{"compound": "TiSiO₄", "space_group": "C2, no. 5", "system": "point defect Al_Si, 1 in 6", "method": "SevenNet-l3i5 (machine-learned potential)", "ΔE_sub [eV]": 1.31}
{"compound": "GeSb2Se2Te2", "space_group": "R3m", "system": "Zn substituting for Sb (next to 6 Se), 1 in 8", "method": "DFT (LDA)", "remark": "doubtful: it includes the strain energy of another functional's geometry", "ΔE_sub [eV]": 0.08}
{"compound": "Mg-In compound MgIn₃", "space_group": "Pm3̄m, no. 221", "system": "point defect Li_Mg, 1 in 8", "method": "DFT-PBE", "ΔE_sub [eV]": -0.43}
{"compound": "tin silicide SnSi₅", "space_group": "P3m1, no. 156", "system": "point defect Bi_Sn, 1 in 4", "method": "r²SCAN+rVV10", "remark": "doubtful: it includes the strain energy of another functional's geometry", "ΔE_sub [eV]": 1.18}
{"compound": "Re₄As₆S₃", "space_group": "R3m, no. 160", "system": "vanadium-on-Re substitution (next to 3 As, 3 Re and 3 S), 1 in 8", "method": "DFT-PBEsol", "ΔE_sub [eV]": -0.06}
{"compound": "AsSbSTe₂", "space_group": "R3m, no. 160", "system": "point defect Se_S, 1 in 7", "method": "optB86b-vdW", "remark": "doubtful: it includes the strain energy of another functional's geometry", "ΔE_sub [eV]": 0.08}
{"compound": "B20 CoSi", "space_group": "P2₁3, no. 198", "system": "point defect Au_Co, 1 in 16", "method": "LAK", "remark": "doubtful: it includes the strain energy of another functional's geometry", "ΔE_sub [eV]": 2.90}
{"compound": "nickel copper antimonide Ni₃Cu₃Sb₂", "space_group": "P4̄m2, no. 115", "system": "point defect Ge_Sb (next to 8 Cu and 4 Ni), 1 in 8", "method": "DFT-r2SCAN", "remark": "doubtful: it includes the strain energy of another functional's geometry", "ΔE_sub [eV]": -0.32}
{"compound": "chalcopyrite CuGaS₂", "space_group": "I4̄2d, no. 122", "system": "point defect Hg_Cu, 1 in 8", "method": "PBE+D3", "remark": "doubtful: it includes the strain energy of another functional's geometry", "ΔE_sub [eV]": 1.98}
{"compound": "AgCrSSe", "space_group": "R3m, no. 160", "system": "point defect P_Se, 1 in 7", "method": "PET-OMat-S (machine-learned potential)", "ΔE_sub [eV]": 0.51}
{"compound": "α-AlF3", "space_group": "R-3c", "system": "Si substituting for Al, 1 in 8", "method": "DFT-PBEsol", "ΔE_sub [eV]": 5.65}
{"compound": "titanium copper antimonide TiCuSb", "space_group": "P6₃/mmc, no. 194", "system": "point defect Hf_Ti, 1 in 12", "method": "DFT-PBE", "ΔE_sub [eV]": 0.03}